{"formula": "corundum (Al₂O₃)", "case": "Hf_Al–Ge_Al complex, charge -1, spin 1/2, about C3 symmetry", "xc": "r2SCAN on HSE06 geometries", "total spin population on the Al atoms [electrons]": 0.02, "total spin population on the Ge atoms [electrons]": 0.44, "total spin population on the Hf atoms [electrons]": 0.15, "total spin population on the O atoms [electrons]": 0.40}